When the aqueous cleavage of the Si-O bond of Si(OSiH3)2(OCH3)-OSiH3 (a cluster model of SiO2) by acid hydrolysis with H3O⁺ (3 further explicit waters, etchant at 1 mol/L, associative path) is calculated with r2SCAN-D4/SMD//B3LYP-D4 (remark: this method missed its lab check; the change with temperature is unreliable; probably too high, as the hydronium must stay beside the bond), the base-10 logarithm of the per-bond Eyring rate in s⁻¹ at 80 °C and an etchant concentration of 1 mol L⁻¹ is -1.5 and the base-10 logarithm of the per-bond Eyring rate in s⁻¹ at 160 °C and an etchant concentration of 1 mol L⁻¹ is -0.7.